## (001)-oriented CuNiHo2Sb2 surface (P-4m2, #115)
learned potential, on a structure that it relaxed and DFT didn't results
machine-learning force field (MLFF) adsorption energy ΔE_ads of C at a geometry relaxed only with the MLFF: 3.26 eV
E_ads of CH3 (MLIP energy and geometry, no DFT relaxation): -0.44 eV
C adsorption energy minus CH3 adsorption energy from a machine-learned potential (geometry optimised with that potential, not DFT): 3.70 eV

## Hf2MgLiSb2 (P-4m2, #115)
PBE results
ΔH_f: -0.34 eV atom⁻¹

## ThNaKP2 (P-3m1, #164)
r2SCAN+rVV10 results
magnetization M: 0.00 μB/atom

## SnPbF8 (I-4m2, #119)
r2SCAN+rVV10 results
V/N: 12.2 Å3/atom

## Ca2Si (Fm-3m, #225)
r2SCAN+rVV10 results
magnetization M: 0.00 μB/atom

## Ag(100)|NiO|NiO at −1.2% strain
PBE results
work function Φ: 4.17 eV
E_ord: 110 meV
film stress–thickness product: 1.33 N/m
work of separation W_sep: 0.806 J/m2

## layered perovskite TiYNaO4 (P-421m, #113)
r2SCAN results
V/N: 12.5 Å3/atom

## SnIrZr (F-43m, #216)
r2SCAN results
ΔH_f: -0.82 eV atom⁻¹

## BiYO3 (P4/nmm, #129)
r2SCAN+D4 results
V/N: 15.6 Å3/atom

## Si: the Si(001) surface with 1 Cl and 2 Ge added, structure a2a3e2
PBEsol results
E − E_initial: -0.33 eV

## BCl3 reacting at 100°C
PBE-D3 results
transition-state energy on oxide: 0.21 eV
ΔE of reaction on oxide: -0.57 eV
log (base 10) of the selectivity factor for oxide: -4.45
decimal logarithm of the fractional coverage on the more slowly coated surface: -2.84

## Ta2Ti2Ca3N8 (C2/m, #12)
HSE06 results
calculated direct gap E_g^dir: 1.68 eV

## HfSrS2 (P63/mmc, #194)
r2SCAN results
crystal density: 6.59 g/cc
energy above the lowest-energy combination of other phases: 238 meV atom⁻¹
crystal binding energy relative to isolated atoms: 5.36 eV atom⁻¹

## K2AgSbCl6 (P21/c)
r2SCAN+rVV10 results
magnetization M: 0.00 μB/atom

## BaAgGe (Immm)
PBE results
ΔH_f: -0.43 eV atom⁻¹

## Br/Ge2Si3/CH3 at an electron density of 1.2×10¹³ cm⁻²
LDA (charged gate) results
Stark-induced change in the band gap: 163 meV
gate-stack CET: 1.57 nm

## Sr3Pd2As2 (C2/m), (100) surface
r2SCAN results
surface energy σ: 0.61 J/m2

## cubic perovskite MgKH3
r2SCAN results
ΔH_f: -0.36 eV atom⁻¹

## (01-11)-oriented In3Pt2 surface (P-3m1, #164)
PBE results
surface energy σ: 0.70 J/m2

## FeMnZrSi2 (I-4m2, #119)
r2SCAN results
V/N: 14.4 Å3/atom

## +1.8% strained Ir(111) at 180 °C
RPBE harmonic vibrations results
metal–CO stretching frequency for on-top CO: 519 cm^-1
vibrational frequency of the C–O stretch of CO on the atop site: 2043 cm^-1

## RhMgF6 (R-3, #148)
r2SCAN results
calculated direct gap E_g^dir: 0.49 eV

## monoclinic GaAlO3 (C2/m)
a fit to the RPA's screening (on r2SCAN's bands) results
screening wavenumber: 1.47 Å⁻¹

## Pb3Sr2CsF11 (Cm, #8)
r2SCAN results
V/N: 18.9 Å3/atom